Computed values

Crystal & Case & Theory & Remark & Result \\
\hline
*CHC(O)CHC(O)O → *CC(O)CHC(O)O + *H over Rh(100) & - & harmonic transition-state theory on RPBE//rev-vdW-DF2 & - & log10 of the forward rate constant in s⁻¹ (200 °C) 7.2; log10 of the forward rate constant in s⁻¹ (300 °C) 8.3; log10 of the forward rate constant in s⁻¹ (400 °C) 9.1; log10 of the backward rate constant in s⁻¹ (300 °C, per site at unit coverages) 4.5 \\
CH$_3$CH$_2$CH$_2$* → CH$_3$CH$_2$CH* + H* on Al/Cu-terminated η2-CuAl(001) (axes b < c < a) & - & harmonic transition-state theory on rev-vdW-DF2 & this method missed its lab check on barriers; the barrier may be too low, as DFT didn't follow the whole path & log10 of the forward rate constant in s⁻¹ (200 °C) -5.2; log10 of the forward rate constant in s⁻¹ (300 °C) -2.0; log10 of the forward rate constant in s⁻¹ (400 °C) 0.2; log10 of the backward rate constant in s⁻¹ (300 °C, per site at unit coverages) 1.8 \\
CH$_3$N(CH$_3$)CHCH* → CH$_3$N(CH$_2$)CHCH* + H* on Co/Si-terminated CoSi$_2$(110) & - & harmonic transition-state theory on RPBE//rev-vdW-DF2 & - & log10 of the forward rate constant in s⁻¹ (200 °C) 1.2; log10 of the forward rate constant in s⁻¹ (300 °C) 3.1; log10 of the forward rate constant in s⁻¹ (400 °C) 4.5; log10 of the backward rate constant in s⁻¹ (300 °C, per site at unit coverages) 9.9 \\
loss of one O atom from adsorbed MoO$_2$Br$_2$ to the Mo(110) surface, leaving MoOBr$_2$* and O*, at an aluminum precoverage of 14.3 atoms per nm² & surface cell area 1.12 nm² & harmonic transition-state theory on r²SCAN+rVV10//rev-vdW-DF2 & the same calculation in rev-vdW-DF2 missed its lab check on clean surfaces' barriers; an adsorbed state may be short-lived; it may split as it lands; the barrier may be far too high, as the top wasn't joined to the reactant; no saddle, as the path falls straight to the products; may be too fast, as any rise to the separated fragments isn't counted & log10 of the forward rate constant in s⁻¹ (200 °C) 3.5; log10 of the forward rate constant in s⁻¹ (300 °C) 5.1; log10 of the forward rate constant in s⁻¹ (400 °C) 6.2 \\